Simulation summary

[DFT-PBEsol] ordered Hf0.5Ti0.5Au (space group C2/m, No. 12), +3.6% axial strain along [100] at fixed cross-section (remark: doubtful: it relaxed to a cell whose proportions differ from the given one's by over 8%): mean density of states in a window of roughly ±0.2 eV centred on EF = 0.826 states/eV per atom, spin polarization P close to the Fermi level = 14.86 %, largest on-site spin moment = 0.897 μ_B, energy difference ΔE with respect to the unstrained lattice = 14.44 meV per atom, σ (uniaxial, tension positive) = 6.910 GPa